Task: estimate the optB88-vdW on rev-vdW-DF2 geometries result for an ordered monolayer of the alkyne C14H26 (R-C≡CH → RCC* + ½ H2, R = dodecyl) on unmodified tungsten (110) (remark: this kind of calculation missed its lab check).
Answer: grafting density σ with minimum energy per molecule (σ = 3.54, 4.04 or 4.72) 3.54 molecules/nm²

Task: estimate the transition-state theory on r²SCAN+rVV10 result for the reaction WF6 → WF5* + F* at a full inhibitor layer of acetic acid (bound by AcOH + NH2* → C2H3O2* + NH3; 4.3 per nm²), less one molecule per cell, on amorphous Si₃N₄ with 4.3×10¹⁴ cm⁻² NH₂ and 4.3×10¹⁴ cm⁻² NH (supercell area 1.16 nm², p_gas = 10 Pa) (remark: not checked against measurements; its edge-sharing tetrahedra may be unusually reactive; one patch of a glass that a learned potential made; the product can fall back, so it assumes a further step that takes 1 s; the slab has a lower form; with estimated vibrations).
Answer: log10 of the site-normalised net rate (s⁻¹) at 250 °C, parallel reactions not considered -2.0, log10 of the site-normalised net rate (s⁻¹) at 400 °C, parallel reactions not considered -4.3 and log10 of the site-normalised net rate (s⁻¹) at 550 °C, parallel reactions not considered -5.7

Task: estimate the transition-state theory on HSE06-D3(BJ)//r²SCAN+rVV10 result for the reaction O-H* + CoCp2 → O-Co(C5H5)* + CpH (CoCp2 = bis(cyclopentadienyl)cobalt) at a full inhibitor layer of bis(dimethylamino)dimethylsilane (bound by SiMe2(NMe2)2 + H* → SiC4H12N* + C2H7N; 0.7 per nm²) on methylated amorphous SiO₂ with 2.8 Si-CH₃/nm² and 1.4 OH/nm² (model of SiOCH) (supercell area 1.45 nm², p_gas = 10 Pa) (remark: not checked against measurements; from a constrained structure, not a true saddle; its electronic state is in doubt; one patch of a glass that a learned potential made; the slab may have a lower form; with estimated vibrations).
Answer: log10 of the site-normalised net rate (s⁻¹) at 150 °C, parallel reactions not considered -14.2, log10 of the site-normalised net rate (s⁻¹) at 250 °C, parallel reactions not considered -11.5 and log10 of the site-normalised net rate (s⁻¹) at 350 °C, parallel reactions not considered -9.7

Q: What does r²SCAN on r²SCAN+rVV10 geometries give for one H2 molecule in amorphous Si₃₀B₈O₇₂ (borosilicate glass, 4 B : 15 Si) (remark: not checked against measurements; the glass is a bond-switching model)?
A: The insertion energy at the most favorable site (from the gas phase, negative when bound, median across 5 cells) is -0.04 eV.

Q: What does DFT (r2SCAN) give for the complex formed by H in an interstitial position and an O-site vacancy in corundum (Al₂O₃) (charge state -1)?
A: The net Bader charge of one aluminum atom located 3.7 Å from the centre of the defect is 2.51 e and the net Bader charge of one oxygen atom located 3.8 Å from the centre of the defect is -1.65 e.

Q: What does r²SCAN with semicore states give for an In atom (bonded to 5 O at 2.00 to 2.58 Å) in amorphous phase of In-Ga-Zn-O with 3:2:1 cation stoichiometry (pristine, quenched model 1) (remark: such values missed their lab check, which had only other elements; a learned potential made the glass)?
A: The indium-115 quadrupolar coupling C_Q is -350 MHz.

Task: estimate the PBEsol on r²SCAN+rVV10 geometries result for a free-standing Hf₀.₅Zr₀.₅O₂ slab (parent phase: polar orthorhombic Pca21, orientation: (101), cation layers: 8) (polar axis: c, ordering: alternate Hf and Zr planes, adsorbate loading per face: 2 H₂O per 37 Å²) (remark: the same calculation in r2SCAN+rVV10 missed its lab check; includes the effect of the field from its faces' net charge; it may have no barrier to the lower form; only metastable).
Answer: E_ads per H₂O on the clean slab (negative if exothermic) -1.617 eV

Task: estimate the HSE06 ΔSCF on r²SCAN geometries result for an In atom (with a share of the trapped electrons; neighbours O at 2.08, 2.22, 2.26 and 2.29 Å; nearest metal In at 2.88 Å; 1.91 Å from the defect) at an O vacancy (charge 0; the missing O was bonded to 3 In and 1 Ga; nearest metals In at 1.9 Å, In at 2.2 Å, In at 2.5 Å, Ga at 3.1 Å and Ga at 3.5 Å) in amorphous In-Ga oxide (In:Ga = 3:1) (remark: not checked against measurements; a learned potential made the glass; it may ionize in a larger cell; includes a lasting rearrangement of the glass).
Answer: In 3d core-level shift (CLS) from the mean In binding energy in the pristine film -0.58 eV

Task: estimate the rev-vdW-DF2 result for adsorbed CF on Cu(111) (remark: this method missed its lab check).
Answer: E_form (ref. CH₄(g), HF(g), H₂(g)) 3.05 eV

Q: What does HISS give for V_O–H complex near the a-HfO₂/a-InGaZnO₄ interface (0.0 Å into the a-HfO₂ from interface 1) (remark: one site in one model; the glass itself may hold the carrier; the passivant doesn't stay bonded at the defect; includes a wider rearrangement of the stack; its depth differs with its charge; the same calculation in HSE06 missed its lab check)?
A: The (+3/+1) charge transition level above the VBM of amorphous InGaZnO₄ is 3.30 eV.

Task: estimate the DD-PBE0 result for F_O in low-density a-InGaZnO₄ (4.75 g/cm³) (first shell of the O site before the defect is introduced: Ga at 1.82 Å, In at 2.15 and 2.16 Å) (remark: a learned potential made the glass; not checked against measurements; one site in one model; includes a lasting rearrangement of the glass).
Answer: E_c − ε(+/−) 0.48 eV

Q: What does rev-vdW-DF2 give for Cu(CF3C(O)CC(CF3)O)(hfac) adsorbed on Al-terminated θ-CuAl2(001) (hfac: hexafluoroacetylacetonate)?
A: The smallest bond length between Cu of the adsorbate and Al of the surface is 2.47 angstrom, the shortest bond between an Cu atom of the adsorbate and an Cu atom of the surface is 2.65 angstrom, the smallest bond length between O of the adsorbate and Al of the surface is 1.81 angstrom, the smallest bond length between C of the adsorbate and Al of the surface is 2.00 angstrom, the internal Cu-O bond length of the adsorbate is 2.18 angstrom and the longest O–C bond in the adsorbed species is 1.52 angstrom.